Calculated properties

Task: estimate the DFT (r2SCAN) result for GaNi4La (Cmmm).
Answer: electronic DOS in a window of about ±0.2 eV centered on the Fermi energy 0.458 states/eV per atom, direction-averaged Drude plasma frequency 3.201 eV and ρ × λ (directional average) 20.67 10⁻¹⁶ Ω m²

Task: estimate the LAK result for PtW (Pmma) (remark: doubtful: the average over energy may be far from the value at the Fermi level itself, and can even change the other way).
Answer: electronic DOS in a window of about ±0.2 eV centered on the Fermi energy 0.537 states/eV per atom

Task: estimate the hybrid DFT (HSE06) result for In5PdCa (P4/mmm).
Answer: electronic DOS in a window of about ±0.2 eV centered on the Fermi energy 0.324 states/eV per atom

Q: What does MN12-L give for fcc Cu (+1.5% biaxial strain parallel to (110))?
A: The electronic DOS in a window of about ±0.2 eV centered on the Fermi energy is 0.287 states/eV per atom and the Fermi velocity averaged over the Fermi surface is 11.42 10⁵ m/s.